First-principles data

W5Ag2 (space group C2/m)
functional: EAM (force field)
GH: 96.16 GPa
polycrystalline Young's modulus (Hill): 251.8 GPa
Poisson's ratio (Voigt–Reuss–Hill average): 0.309
longitudinal wave speed cL in a polycrystal: 4.643 km/s
polycrystalline transverse sound velocity: 2.441 km/s
θD^el: 318.0 K

BaSrO2 (space group P4/mmm)
functional: SG4
GH: 44.95 GPa
polycrystalline Young's modulus (Hill): 114.1 GPa
C11: 140.1 GPa
C12: 58.03 GPa
C13: 48.17 GPa
C33: 151.5 GPa

CdAlSbSe (space group R3m)
functional: PET-OMAD-S (machine-learned potential)
GH: 20.45 GPa
polycrystalline Young's modulus (Hill): 53.98 GPa
C11: 81.89 GPa
C12: 35.40 GPa
C13: 31.42 GPa
C33: 88.97 GPa

SnPbGe4Si10 (space group Amm2)
functional: SevenNet-0 (machine-learned potential)
GH: 27.62 GPa
polycrystalline Young's modulus (Hill): 73.24 GPa
frequency of the highest optical mode at Γ in the computed cell: 409.1 cm-1
ΔE_mix vs. I-42m SnGe2Si5 and I-42m PbGe2Si5: -0.753 meV/atom
Poisson's ratio (Voigt–Reuss–Hill average): 0.326
longitudinal wave speed cL in a polycrystal: 5.137 km/s